At the MS-B86bl level, a neutral missing Sb atom in rhombohedral Y2SbTe [R-3m] (28-site supercell) shows a DOS near E_F (about ±0.4 eV) of 0.453 states/eV per atom.
According to DFT (r2SCAN), orthorhombic ZrMoN2 [Pnma] has a mean atomic volume of 11 Å³/atom.